Calculated properties

a-La<sub>0.63</sub>Zr<sub>0.16</sub>Hf<sub>0.12</sub>Ti<sub>0.09</sub>O<sub>1.685</sub> by r2SCAN+rVV10 (remark: a learned potential made the glass) → high-frequency relative permittivity (ε<sub>∞</sub>) 4.33, static permittivity ε<sub>s</sub> 25.9
a-Si–C–N–H (43 at.% Si, 9 at.% C, 27 at.% N and 21 at.% H, 2.401 g/cc) by r2SCAN+rVV10 (remark: a learned potential made the glass) → high-frequency relative permittivity (ε<sub>∞</sub>) 6.25, static permittivity ε<sub>s</sub> 9.54
amorphous B68Ge16Si16 oxide by r2SCAN+rVV10 (remark: a learned potential made the glass) → high-frequency relative permittivity (ε<sub>∞</sub>) 2.26, static permittivity ε<sub>s</sub> 3.88
amorphous Si90Y10 oxynitride with 48% N by r2SCAN+rVV10 (remark: a learned potential made the glass) → high-frequency relative permittivity (ε<sub>∞</sub>) 3.18, static permittivity ε<sub>s</sub> 7.15